Computed values

Compound; Symmetry; Case; Functional; Sb Mössbauer isomer shift with respect to InSb [mm/s]; Electric quadrupole interaction parameter eQV_zz for antimony [mm/s]; EFG Vzz (Sb) [×10²¹ V/m²]; EFG asymmetry parameter η at the Sb site
K3Sm2SbTe6; C2/m; 121Sb Mössbauer spectrum; r2SCAN+rVV10; -7.13; 1.43; -3.26; 0.01
Y3SbSe6; No. 36; 121Sb Mössbauer parameters; r2SCAN+rVV10; -6.80; 1.66; -3.79; 0.54
Sr2Sb2O2Te3; No. 12; 121Sb Mössbauer parameters; r2SCAN+rVV10; -5.10; 4.90; -11.2; 0.33
Pd7InBi2Sb2; No. 12; 121Sb Mössbauer parameters; r²SCAN; -0.15; 6.62; -15.1; 0.03